Formula & Symmetry & System & Method & Remark & Result \\
\hline
Y2CuTe & - & (010) film, about 11 Å thick (on the ordered crystal's own axes) & HSE06 & - & work function 3.7 eV \\
V & Im-3m, no. 229 & lithium on a lattice site, on 1 of 32 sublattice sites & HSE06 & - & DOS within ~0.4 eV of EF 1.151 states/eV per atom \\
As2PTe3Y6 & P-1, no. 2 & - & MS-B86bl & - & DOS within ~0.4 eV of EF 0.340 states/eV per atom \\
F2MoO2 & Cmcm, no. 63 & - & r2SCAN+rVV10 & - & V/N 12 Å^3/atom \\
Ag2Cu2Pt3 & P-1, no. 2 & - & PBEsol & - & DOS within ~0.4 eV of EF 0.587 states/eV per atom \\
LiTaNb2O8 & P-1 & - & PBEsol & doubtful & me* 2.11 m₀ \\
Sc5In2Al & I4/mmm & neutral Sc vacancy (next to 2 Al, 4 In and 6 Sc), 32-atom cell, from the pure elements & vdW-DF2 & doubtful: it includes the strain energy of another functional's geometry & energy of formation 0.8 eV \\
C3NbTa2 & P-3m1, no. 164 & neutral niobium monovacancy, calculated in a cell of 48 atoms & HSE06 & - & DOS within ~0.4 eV of EF 0.252 states/eV per atom \\
Ga2In2La3 & C2/m, no. 12 & (010) face, 6.2 Å thick & BEEF-vdW & - & DOS within ~0.2 eV of EF 1.025 states/eV per atom \\
Be3CuS4 & P-43m, no. 215 & - & MACE-MPA-0 (machine-learned potential) & - & vt (polycrystal) 3.265 km/s; Debye temperature (elastic) 436.2 K \\
Zr2N2O & I4/mmm & neutral Zr interstitial, 25-atom cell & optPBE-vdW & doubtful: the moment doesn't fit the electron count, so bands are partly filled on this k-mesh & total spin moment per cell 1.778 Bohr magnetons; largest local magnetic moment (spin contribution) 0.675 Bohr magnetons \\
CIrV2 & P63/mmc, no. 194 & (11-20) face, 5.6 Å thick & PBEsol & - & DOS within ~0.2 eV of EF 0.972 states/eV per atom \\
CrLiO4Rb & P63, no. 173 & - & OFR2 & - & calculated largest eigenvalue gap in the neighborhood of the Fermi level 2.951 eV; calculated energy of the lowest unoccupied state relative to the highest occupied state 2.951 eV \\
Sr2AuBi & Fm-3m & (110) surface, 13.9 Å film & HSE06 & - & calculated bandgap energy 0.3 eV \\
CaNiSi2 & P63/mmc, no. 194 & (11-20) face, 3.8 Å thick & LDA & - & DOS within ~0.2 eV of EF 0.765 states/eV per atom \\
InPd2 & Pnma, no. 62 & substitutional nickel on the palladium site (site 1 of 2), on 1 of 16 sublattice sites & r2SCAN+rVV10 & - & DOS within ~0.4 eV of EF 0.398 states/eV per atom \\
Pt9YZr2 & P4/mmm, no. 123 & - & r2SCAN+SOC & - & DOS within ~0.4 eV of EF 0.362 states/eV per atom \\
AuIn3Pd5 & P63/mcm, no. 193 & neutral gold monovacancy, calculated in a cell of 36 atoms & PBEsol & - & DOS within ~0.4 eV of EF 0.360 states/eV per atom \\
BeCrS7Y3 & P63, no. 173 & neutral sulfur monovacancy (site 3 of 3), calculated in a cell of 24 atoms & r²SCAN & not the ground state & total spin moment per cell 8 Bohr magnetons; largest local magnetic moment (spin contribution) 3.508 Bohr magnetons \\
Cu4Ga4Sr & I4/m, no. 87 & - & BEEF-vdW & doubtful: it includes the strain energy of another functional's geometry & E_f -0.1 eV per atom \\
Ca2HfIr4Zr3 & C222, no. 21 & - & HSE06 & doubtful: it includes the strain energy of another functional's geometry & E_f -0.8 eV per atom \\
Mg3SSe2 & Cc, no. 9 & (010) face, 18.6 Å thick & PBEsol & - & electron affinity (EA) 3.5 eV \\
InAlPSb & P3m1 & neutral Al-on-Sb antisite, 36-atom cell & HSE06 & - & DOS within ~0.4 eV of EF 0.101 states/eV per atom \\
S6Sn2Ti & R-3, no. 148 & sheet, 1-layer slab & MVS & - & calculated bandgap energy 1.0 eV \\
La4Mg3Y & P4/mmm, no. 123 & substitutional lutetium on the yttrium site, on 1 of 4 sublattice sites & HSE06 & - & substitution energy E_sub 0.0 eV \\
AlCoLa & Pbcm, no. 57 & (100) face, 16.7 Å thick & PBEsol & - & work function 2.4 eV \\
Fe3Co & P4/nmm & (100) surface, 5.6 Å film & PBEsol & - & net spin moment 2.5 μB/atom \\
BaCu4O4 & P4/nbm, no. 125 & substitutional strontium on the barium site, on 1 of 4 sublattice sites & PBEsol & - & DOS within ~0.4 eV of EF 0.828 states/eV per atom; spin polarization around the Fermi energy -17.23 %; total spin moment per cell 6.128 Bohr magnetons; largest local magnetic moment (spin contribution) 0.269 Bohr magnetons \\
Hf5N6Sc & C2/m, no. 12 & - & r²SCAN & - & DOS within ~0.4 eV of EF 0.288 states/eV per atom \\
O2SrZn & Pnma, no. 62 & (010) face, 5.0 Å thick & PBEsol & - & ionization energy 4.1 eV \\
Ge2NbO8Y & I-4m2, no. 119 & substitutional gallium on the germanium site (site 1 of 2), on 1 of 8 sublattice sites & r²SCAN & - & lattice parameter a 6.770 Å; lattice parameter c 6.279 Å; average distance from the dopant site to its 4 nearest neighbors 1.844 Å; volume change per atom 0.503 % \\
C6MoN2Ti6V & Pm, no. 6 & - & PBEsol & - & V/N 10 Å^3/atom \\